| Crystal | Symmetry | Theory | Charge-current spin polarization Pj (majority spin positive) [%] | Smallest principal plasma frequency [eV] | Free-carrier plasma frequency along the direction where it is highest [eV] | Bulk resistivity times mean free path, ρ0λ [10⁻¹⁶ Ω m²] | Best-axis ρλ product [10⁻¹⁶ Ω m²] | Highest ρλ among the transport axes [10⁻¹⁶ Ω m²] |
|---|---|---|---|---|---|---|---|---|
| NbW3 | Fm-3m | r2SCAN meta-GGA | 0.00 | 6.99 | 6.99 | 9.5 | 9.5 | 9.5 |